Calculated properties

With MACE-MPA-0 (machine-learned potential), we obtain for S substituting for N in WC-type NbN (P-6m2) (1 in 18) a substitution energy E_sub of 2.43 eV.
With optB88-vdW, we obtain for substitutional K on the Ba site in BaH₂ (Fm3̄m) (1 in 16) (remark: doubtful: it includes the strain energy of another functional's geometry) a substitution energy E_sub of 3.23 eV.
With GGA-PBE, we obtain for Se substituting for P in Al4PAs2Sb (Pmm2) (1 in 4) (remark: doubtful: it includes the strain energy of another functional's geometry) a substitution energy E_sub of 0.78 eV.
Calculations on Sc substituting for Y in YPt5 (P6/mmm) (1 in 6) with GGA-PBE (remark: doubtful: it includes the strain energy of another functional's geometry) yield a substitution energy E_sub of 1.15 eV.
Calculations on N substituting for O in K3AuO (Pm-3m) (1 in 7) with GGA-PBEsol yield a substitution energy E_sub of 5.19 eV.
Calculations on substitutional In on the Ag site in γ-CuTi-type ZrAg (1 in 16) with WC (remark: doubtful: it includes the strain energy of another functional's geometry) yield a substitution energy E_sub of 0.09 eV.
With GGA-PBEsol, we obtain for substitutional Bi on the Si site (site 1 of 2) in 4H-SiC (P6₃mc) (1 in 16) a substitution energy E_sub of 6.51 eV.
Calculations on S substituting for Te (site 2 of 6) in a sheet of Bi2InSbTe6 (1 in 12) with MACE-MPA-0 (machine-learned potential) yield a substitution energy E_sub of -0.06 eV.
Calculations on substitutional Mn on the Ni site in NiTi₂ (Fm3̄m) (1 in 8) with GGA-PBEsol yield a substitution energy E_sub of 0.09 eV.
With GGA-PBEsol, we obtain for substitutional Cd on the In site in Al₃InN₄ (P4̄3m) (1 in 4) (remark: doubtful: it includes the strain energy of another functional's geometry) a substitution energy E_sub of 2.54 eV.
Calculations on Sn substituting for In in corundum-type In2O3 (R-3c) (1 in 16) with GGA-PBEsol yield a substitution energy E_sub of 0.09 eV.
With PET-MAD-S 1.6+D3(BJ) (machine-learned potential), we obtain for substitutional Zn on the In site in InAs (Pa3̄) (1 in 16) a substitution energy E_sub of 0.42 eV.
With optB88-vdW, we obtain for substitutional Si on the As site (site 1 of 3) in Ga₃AlAs₃Sb (Pmm2) (1 in 12) (remark: doubtful: it includes the strain energy of another functional's geometry) a substitution energy E_sub of 1.27 eV.
Calculations on substitutional Sn on the In site in InGaAl₂P₄ (P4̄2m) (1 in 4) with PET-OMat-S (machine-learned potential) yield a substitution energy E_sub of 0.52 eV.
With r2SCAN+rVV10, we obtain for I substituting for Te (next to 3 Sb) in GeSb2Te4 (R3m) (1 in 16) a substitution energy E_sub of 0.16 eV.
Calculations on substitutional C on the N site (site 4 of 4) in α-Si₃N₄ (P31c) (1 in 16) with r²SCAN (remark: doubtful: it includes the strain energy of another functional's geometry) yield a substitution energy E_sub of 3.87 eV.
With PET-OMat-S (machine-learned potential), we obtain for substitutional Ag on the Pt site in Ti₂VPt (Fm3̄m) (1 in 8) a substitution energy E_sub of 2.77 eV.
With GGA-PBE, we obtain for substitutional Sn on the Sb site in YPtSb (F4̄3m) (1 in 8) a substitution energy E_sub of 0.38 eV.
With r²SCAN, we obtain for substitutional In on the Si site in SiGe (Pmma) (1 in 16) (remark: doubtful) a substitution energy E_sub of 0.87 eV.
Calculations on substitutional C on the N site in ScAlN₂ (R3̄m) (1 in 14) with GGA-PBEsol yield a substitution energy E_sub of 4.26 eV.
Calculations on substitutional Sn on the Ga site in luzonite-type InGa₃As₄ (1 in 12) with r2SCAN+D3(BJ) (remark: doubtful: it includes the strain energy of another functional's geometry) yield a substitution energy E_sub of 1.50 eV.
Calculations on substitutional C on the N site (site 3 of 3) in Ti₃Nb₂N₅ (C2/m) (1 in 15) with r²SCAN (remark: doubtful: it includes the strain energy of another functional's geometry) yield a substitution energy E_sub of 1.25 eV.
With GGA-PBE, we obtain for substitutional O on the C site in Ta₃AlC₂ MAX phase (1 in 16) a substitution energy E_sub of -0.89 eV.
Calculations on substitutional K on the Ba site in BaSr (Pm3̄m) (1 in 16) with revPBE (remark: doubtful: it includes the strain energy of another functional's geometry) yield a substitution energy E_sub of 0.39 eV.
With r²SCAN, we obtain for substitutional Sb on the Zn site (site 2 of 2) in CdZnTe₂ (P1) (1 in 8) a substitution energy E_sub of 2.52 eV.
With GGA-PBEsol, we obtain for Cu substituting for Pd in LiPd2Sn (Fm-3m) (1 in 16) a substitution energy E_sub of 1.01 eV.
With PET-OMat-S (machine-learned potential), we obtain for substitutional In on the Pd site in Pt₃PdSi₂ (C222) (1 in 4) a substitution energy E_sub of 2.34 eV.
With DFT-LDA, we obtain for substitutional P on the C site (site 2 of 3) in SiGe₅C₆ (P31m) (1 in 18) (remark: doubtful: it includes the strain energy of another functional's geometry) a substitution energy E_sub of 2.09 eV.
With GGA-PBEsol, we obtain for substitutional O on the P site (site 1 of 2) in Al₆P₅N (P31m) (1 in 15) a substitution energy E_sub of -2.20 eV.
Calculations on substitutional O on the P site in GaAlPSb (R3m) (1 in 7) with DFT-LDA (remark: doubtful: it includes the strain energy of another functional's geometry) yield a substitution energy E_sub of -1.27 eV.
With rVV10, we obtain for substitutional C on the N site (site 4 of 8) in GeSi₂N₄ (Pm) (1 in 16) (remark: doubtful: it includes the strain energy of another functional's geometry) a substitution energy E_sub of 3.12 eV.
Calculations on substitutional Ga on the Sn site (site 1 of 3) in TiSn₃S₃Se₅ (P3m1) (1 in 9) with PBE+D3(BJ) yield a substitution energy E_sub of 0.47 eV.